Calculated properties

| Compound | Symmetry | Case | Theory | Remark | Result | experiment |
|---|---|---|---|---|---|---|
| tetragonal MgZn4SSe4 | No. 119 | - | PET-OMAD-S+D3(BJ) (machine-learned potential) | - | formation enthalpy -0.8 eV atom⁻¹ | - |
| hexagonal Ca2Cu2PAs | No. 187 | +0.8% uniaxial strain along [1-100] | MACE-MPA-0 (machine-learned potential) | without LO-TO splitting | top zone-centre optical mode 246 cm⁻¹ | - |
| NbW2Mo | F-43m | - | GGA-PBEsol | - | bulk resistivity at room temperature 5 uOhm cm | - |
| monoclinic Y2ScRh3Ni6 | No. 12 | - | PET-OMat-S (machine-learned potential) | - | bulk modulus 137 GPa | - |
| LaLuCu2O2Se2 | P4mm | - | r2SCAN+D4 | - | hole eff. mass (directional harmonic avg.) 0.618 m0 | - |
| wurtzite magnesium telluride | No. 186 | +1.5% biaxial strain in the (0001) plane, other dimensions held | r²SCAN | - | ΔE vs. the undeformed cell 4.030 meV atom⁻¹; mean biaxial stress (tension positive) 1.244 GPa | - |
| CaGa2Se2Te2 | Cccm | - | r²SCAN | - | electron effective mass 0.34 m0 | - |
| rhombohedral ordered In0.5Ga0.5S | No. 160 | +0.5% uniaxial strain along [0001] | HSE06+D3(BJ) | - | computed min. direct gap 2.016 eV; ΔE vs. the undeformed cell 0.078 meV atom⁻¹; σ (uniaxial, tension positive) 0.209 GPa | - |
| rhombohedral BeCd4S4Se | No. 160 | - | r²SCAN | - | computed band gap 1.4 eV | - |
| trigonal LiRuF6 | No. 149 | -1.2% biaxial strain in the (0001) plane | GGA-PBEsol | - | largest local spin magnetic moment μ_spin 1.715 Bohr magnetons; ΔE vs. the undeformed cell 0.626 meV atom⁻¹; mean biaxial stress (tension positive) -0.708 GPa | - |
| orthorhombic V2MoCr | No. 71 | - | HSE03 | - | average DOS within approximately ±0.4 eV of the Fermi level 0.791 states/eV per atom | - |
| trigonal CaLaAl2Si2 | No. 164 | - | HSE | - | bulk modulus 67 GPa | - |
| fluorite-type PtSn2 | Fm-3m | +2% biaxial strain in the (111) plane, other dimensions held | HSE | - | minimum optical phonon frequency ω_min at the Γ point (imaginary modes negative) 114.2 cm⁻¹ | - |
| MgPd2In3 | P6/mmm | - | HSEsol | - | computed band gap 0.0 eV | - |
| CaBr2Cl2 | P-1 | - | PET-MAD-S 1.6 (machine-learned potential) | - | bulk modulus 15 GPa | - |
| hexagonal Au5Cu | No. 189 | - | r²SCAN | - | computed band gap 0.0 eV | - |
| hexagonal ScPt2Al | No. 194 | on the lattice of ScPt2Sn | TM | - | average DOS within approximately ±0.2 eV of the Fermi level 0.651 states/eV per atom | - |
| germanium-III | - | +3.38% shear strain between [110] and [001] | GGA-PBEsol | doubtful | static dielectric constant ε0 39 | unstrained Ge (Fd-3m): static permittivity = 15.6 |
| Cu2ZnSnS2Te2 | Fmm2 | at 2 GPa | PET-OMat-S (machine-learned potential) | without LO-TO splitting | top zone-centre optical mode 282 cm⁻¹ | - |
| rock-salt lead telluride | - | +0.75% uniaxial strain along [110] | GFN1-xTB (tight binding) | - | ΔE vs. the undeformed cell 0.294 meV atom⁻¹; σ (uniaxial, tension positive) 0.431 GPa | - |
| rhombohedral ordered In0.2Al0.8N | No. 166 | at 4 GPa | HSE06+BSE | - | binding energy E_bind of the lowest momentum-direct exciton 0.304 eV; refractive index n at 589 nm with electron-hole interaction 2.385 | - |
| tetragonal MnRh2Al3 | No. 123 | - | PBEsol+DMFT | - | max. long-lived d moment (PM state) 1.886 Bohr magnetons; maximum short-time (τ = 0) d-shell moment 2.530 Bohr magnetons; quasiparticle mass renormalisation 3.603 | - |
| Heusler YPd2In | - | - | HISS | - | computed band gap 0.0 eV | - |
| monoclinic TaBiO5 | No. 15 | - | DD-r2SCANH | - | computed min. direct gap 3.766 eV | - |